## reaction Mo(acac)* → Mo(CH3C(O)CHC(CH2)O)* + H* on Mo(321), acac: acetylacetonate
rev-vdW-DF2 results
remark: this method missed its lab check
activation energy from the adsorbed reactant: 0.49 eV

## the reaction CCCC* → 2 C2* on Ir(211)
RPBE//rev-vdW-DF2 results
activation energy from the adsorbed reactant: 0.75 eV

## the reaction CH2CH* → CH2* + CH* on Rh(211)
optB88-vdW//rev-vdW-DF2 results
remark: the same calculation in rev-vdW-DF2 missed its lab check
activation energy from the adsorbed reactant: 1.10 eV

## reaction Ru(acac)2(CO)* → Ru(acac)(CO)* + acac* on Ru(0001), acac: acetylacetonate
rev-vdW-DF2 results
remark: this method missed its lab check
activation energy from the adsorbed reactant: 0.48 eV

## MoF₃* → MoF₂* + F* on the Si-terminated tetragonal MoSi₂(112) surface
RPBE//rev-vdW-DF2 results
remark: further bonds break past the saddle
activation energy from the adsorbed reactant: 0.02 eV